We ran r2SCAN on Sr2Fe3RuSi4 in P1 and found that its shear modulus is 60 GPa and its modulus of elasticity in tension is 145 GPa.
When SnCa2S4 in P21/m is calculated with r2SCAN+rVV10, the shear modulus is 28 GPa and the modulus of elasticity in tension is 72 GPa.
We ran r2SCAN on MoNbTi2 in Pmmm and found that its shear modulus is 26 GPa and its modulus of elasticity in tension is 73 GPa.
We ran r2SCAN on AlYO3 in Imma and found that its shear modulus is 107 GPa and its modulus of elasticity in tension is 274 GPa.
When Cr2O5B in C2/c is calculated with r2SCAN+U, the shear modulus is 110 GPa and the modulus of elasticity in tension is 282 GPa.
When Be16Pd15Ru in Fm-3m is calculated with r2SCAN, the shear modulus is 87.6 GPa and the modulus of elasticity in tension is 228 GPa.
When CoYGe in Pnma is calculated with PBEsol, the shear modulus is 60 GPa and the modulus of elasticity in tension is 155 GPa.
When NbO5P in P41212 is calculated with r2SCAN, the shear modulus is 40 GPa and the modulus of elasticity in tension is 106 GPa.
When ScPd2Al4 in R-3m is calculated with PBEsol, the shear modulus is 59 GPa and the modulus of elasticity in tension is 152 GPa.
When GaScMnYO6 in P31m is calculated with r2SCAN, the shear modulus is 82 GPa and the modulus of elasticity in tension is 215 GPa.
We ran r2SCAN+rVV10 on Zn2Mn2Ba2As2Te3 in I-4m2 and found that its shear modulus is 25 GPa and its modulus of elasticity in tension is 64 GPa.
When IrRe3N in P-6m2 is calculated with r2SCAN, the shear modulus is 198 GPa and the modulus of elasticity in tension is 511 GPa.